First-principles data

HfTi2S6 in P-31m, on the lattice of HfNb2S6 | TM | theoretical band gap 0.3 eV
rhombohedral AlBN2 in R3m, No. 160, pressurized to 3 GPa | r²SCAN | ΔV/V -1.128 %
tetragonal ZnAg2Au in I-4m2, No. 119 | HSE | electronic DOS in a window of about ±0.2 eV centered on the Fermi energy 0.236 states/eV per atom | average vF 15.16 10⁵ m/s
tetragonal CdZnS2 in P-4m2, No. 115 | mBEEF | mean atomic volume 22 Å3/atom